Calculated properties

When the reaction Ir(CH3CH(CH2)CH3)F5* → Ir(CH3C(CH2)CH3)F5* + H* on Al/Ir-terminated IrAl(110) is calculated with harmonic transition-state theory on RPBE//rev-vdW-DF2, the log10 of the backward rate constant in s⁻¹ (300 °C, per site at unit coverages) is 3.9.
We ran harmonic transition-state theory on r²SCAN+rVV10//rev-vdW-DF2 on the reaction MoO2Br2* + Si* → MoO2Br* + SiBr* on Si-terminated tetragonal MoSi2(112) precovered with 12.1 O per nm² (surface cell area 1.24 nm²) (remark: the same calculation in rev-vdW-DF2 missed its lab check on clean surfaces' barriers; the surface itself rearranges; the layer has a lower arrangement that the search missed; the barrier may be too high, as the path starts above the reactants' lowest state; the saddle has no imaginary mode on a rigid slab; the layer rearranges into a higher form than its reference, and a lower one may exist; may include a further rebuilding of the surface) and found that its log10 of the backward rate constant in s⁻¹ (300 °C, per site at unit coverages) is -10.0.
We ran harmonic transition-state theory on RPBE//rev-vdW-DF2 on ligand dissociation Cu(CH$_{3}$N(CH$_{3}$)CH$_{2}$CH(CH$_{2}$)O)* → Cu* + CH$_{3}$N(CH$_{3}$)CH$_{2}$CH(CH$_{2}$)O* on the Al-terminated (001) face of θ-CuAl$_{2}$ (remark: the surface itself rearranges) and found that its log10 of the backward rate constant in s⁻¹ (300 °C, per site at unit coverages) is 7.4.
When the reaction BH2F* → BHF* + H* on Mo(110) is calculated with harmonic transition-state theory on r²SCAN+rVV10//rev-vdW-DF2 (remark: the same calculation in rev-vdW-DF2 missed its lab check on barriers), the log10 of the backward rate constant in s⁻¹ (300 °C, per site at unit coverages) is 8.7 and the log10 of the reaction probability per collision from the gas (300 °C) is 0.0.
When the reaction WBr5* + Si* → WBr4* + SiBr* on Si-terminated tetragonal WSi2(112) is calculated with harmonic transition-state theory on optB88-vdW//rev-vdW-DF2 (remark: the same calculation in rev-vdW-DF2 missed its lab check on barriers; the surface itself rearranges; further bonds break past the saddle), the log10 of the backward rate constant in s⁻¹ (300 °C, per site at unit coverages) is 3.7.
We ran harmonic transition-state theory on optB88-vdW//rev-vdW-DF2 on the elementary step *HCN → *CN + *H on the Si/Ti-terminated (131) facet of TiSi$_{2}$ (C54 structure, a < b < c) (remark: the same calculation in rev-vdW-DF2 missed its lab check on barriers) and found that its log10 of the backward rate constant in s⁻¹ (300 °C, per site at unit coverages) is 8.4 and its log10 of the reaction probability per collision from the gas (300 °C) is 0.0.
We ran harmonic transition-state theory on r²SCAN+rVV10//rev-vdW-DF2 on the reaction NiCl2* + SiCl3* → NiCl* + SiCl4* on Ni/Si-terminated NiSi(111) (remark: the same calculation in rev-vdW-DF2 missed its lab check on barriers; further bonds break past the saddle) and found that its log10 of the backward rate constant in s⁻¹ (300 °C, per site at unit coverages) is 13.1.
When BHOC(CH$_{3}$)(CHC(CH$_{3}$)(O))(ads) → BOC(CH$_{3}$)(CHC(CH$_{3}$)(O))(ads) + H(ads) on Rh(111) is calculated with harmonic transition-state theory on optB88-vdW//rev-vdW-DF2 (remark: the same calculation in rev-vdW-DF2 missed its lab check on barriers), the log10 of the backward rate constant in s⁻¹ (300 °C, per site at unit coverages) is 11.0.
When the reaction hfac* + NH3* → Hhfac* + NH2* on Ir(111) (Hhfac: hexafluoroacetylacetone (enol), hfac: hexafluoroacetylacetonate) is calculated with harmonic transition-state theory on RPBE//rev-vdW-DF2, the log10 of the backward rate constant in s⁻¹ (300 °C, per site at unit coverages) is 9.7.
When the surface reaction Ru(CO)$_{3}$_ads → Ru(CO)$_{2}$_ads + CO_ads over Ru(10$\bar{1}$1) is calculated with harmonic transition-state theory on RPBE//rev-vdW-DF2 (remark: the barrier may be too low, as DFT didn't follow the whole path; an earlier saddle may be higher), the log10 of the backward rate constant in s⁻¹ (300 °C, per site at unit coverages) is 7.8.
We ran harmonic transition-state theory on r²SCAN+rVV10//rev-vdW-DF2 on splitting of CH$_{3}$N(C)CH$_{2}$CHNC* into CH$_{3}$N(C)CH$_{2}$CH* + CN* on the mixed aluminum/cobalt-terminated CoAl(110) surface (remark: the same calculation in rev-vdW-DF2 missed its lab check on barriers; the energy of spin polarization is rev-vdW-DF2's; the program warned about an electronic state; the slab's lower magnetic state isn't used) and found that its log10 of the backward rate constant in s⁻¹ (300 °C, per site at unit coverages) is 0.4.
When the reaction Co(CO)* → Co* + CO* on Co/Si-terminated CoSi(100) precovered with 13.7 Si per nm² (surface cell area 1.17 nm²) is calculated with harmonic transition-state theory on r²SCAN+rVV10//rev-vdW-DF2 (remark: the same calculation in rev-vdW-DF2 missed its lab check on clean surfaces' barriers; an adsorbed state may be short-lived; the barrier may be too high, as the path starts above the reactants' lowest state; the saddle has no imaginary mode on a rigid slab; the slab's lower magnetic state isn't used), the log10 of the backward rate constant in s⁻¹ (300 °C, per site at unit coverages) is 9.9.
We ran harmonic transition-state theory on r²SCAN+rVV10//rev-vdW-DF2 on the reaction MoO(NH3)Cl* → MoOCl* + NH3* on Mo/N-terminated β-Mo2N(001) (remark: the same calculation in rev-vdW-DF2 missed its lab check on barriers; the program warned about an electronic state) and found that its log10 of the backward rate constant in s⁻¹ (300 °C, per site at unit coverages) is 6.4.
We ran harmonic transition-state theory on RPBE//rev-vdW-DF2 on splitting of chemisorbed CH$_{3}$CH$_{2}$CH$_{2}$CH$_{3}$ into adsorbed CH$_{3}$CH$_{2}$CH$_{2}$CH$_{2}$ and a hydrogen adatom on Si-terminated NbSi$_{2}$(10$\bar{1}$2) (remark: the surface itself rearranges) and found that its log10 of the backward rate constant in s⁻¹ (300 °C, per site at unit coverages) is 0.1 and its log10 of the reaction probability per collision from the gas (300 °C) is -17.4.
We ran harmonic transition-state theory on RPBE//rev-vdW-DF2 on the reaction hfac* + H2O* → Hhfac* + OH* on Cu(111) (Hhfac: hexafluoroacetylacetone (enol), hfac: hexafluoroacetylacetonate) and found that its log10 of the backward rate constant in s⁻¹ (300 °C, per site at unit coverages) is 3.4.
When the cleavage of adsorbed SiIN(C(CH$_{3}$)(NCH$_{3}$))(CH$_{3}$) into surface-bound N,N'-dimethylacetamidinate and SiI on the silicon-terminated (011) face of MnP-type RhSi (axes chosen so that b < a < c) (Me-amd: N,N'-dimethylacetamidinate) is calculated with harmonic transition-state theory on r²SCAN+rVV10//rev-vdW-DF2 (remark: the same calculation in rev-vdW-DF2 missed its lab check on barriers; a lower minimum than the products' lies just after the saddle), the log10 of the backward rate constant in s⁻¹ (300 °C, per site at unit coverages) is 10.5.
We ran harmonic transition-state theory on optB88-vdW//rev-vdW-DF2 on *AlH(CH$_{3}$)Cl → *AlH(CH$_{3}$) + *Cl on the Al/Rh-terminated RhAl(110) facet (remark: the same calculation in rev-vdW-DF2 missed its lab check on barriers; a bond is so stretched that an adsorbate may be little more than its pieces) and found that its log10 of the backward rate constant in s⁻¹ (300 °C, per site at unit coverages) is 12.2.
When the reaction Ti(CH3)Cp2* → TiCp2* + CH3* on Al-terminated Al3Ti(110) is calculated with harmonic transition-state theory on rev-vdW-DF2 (remark: this method missed its lab check on barriers; a bond is so stretched that an adsorbate may be little more than its pieces; only an estimate, as no saddle converged), the log10 of the backward rate constant in s⁻¹ (300 °C, per site at unit coverages) is 10.2.
When the splitting of cyclo[CH(CH$_{3}$)CH$_{2}$CH$_{2}$CH$_{2}$CH$_{2}$] into cyclo[C(CH$_{3}$)CH$_{2}$CH$_{2}$CH$_{2}$CH$_{2}$] and atomic hydrogen on silicon-terminated PtSi(011) (all species adsorbed, axes b < a < c) is calculated with harmonic transition-state theory on RPBE//rev-vdW-DF2 (remark: further bonds break past the saddle), the log10 of the backward rate constant in s⁻¹ (300 °C, per site at unit coverages) is -0.3 and the log10 of the reaction probability per collision from the gas (300 °C) is -14.3.
When the splitting of surface-bound SiCl$_{3}$N(C(CH$_{3}$)(NCH(CH$_{3}$)$_{2}$))(CH(CH$_{3}$)$_{2}$) into surface-bound SiCl$_{3}$ and N,N'-diisopropylacetamidinate fragments on the Si-terminated (111) face of NiSi$_{2}$ (iPr-amd: N,N'-diisopropylacetamidinate) is calculated with harmonic transition-state theory on rev-vdW-DF2 (remark: this method missed its lab check on barriers; the saddle is mainly another motion than the bond's breaking), the log10 of the backward rate constant in s⁻¹ (300 °C, per site at unit coverages) is -6.7 and the log10 of the reaction probability per collision from the gas (300 °C) is -11.0.
When the step Ti(CH$_{3}$)Cl$_{3}$* + H* → TiCl$_{3}$* + CH$_{4}$* on the Al-terminated γ-TiAl(110) surface is calculated with harmonic transition-state theory on r²SCAN+rVV10//rev-vdW-DF2 (remark: the same calculation in rev-vdW-DF2 missed its lab check on barriers; the energy of spin polarization is rev-vdW-DF2's; a much lower path may exist; the slab's lower magnetic state isn't used), the log10 of the backward rate constant in s⁻¹ (300 °C, per site at unit coverages) is 0.6.
When the reaction Al(CH3CH(CH2)CH3)2(Cp)* → Al(CH3CH(CH2)CH3)2* + (Cp)* on Al-terminated Al3Ta(110) is calculated with harmonic transition-state theory on RPBE//rev-vdW-DF2 (remark: the barrier may be too low, as DFT didn't follow the whole path), the log10 of the backward rate constant in s⁻¹ (300 °C, per site at unit coverages) is 3.5 and the log10 of the reaction probability per collision from the gas (300 °C) is -14.5.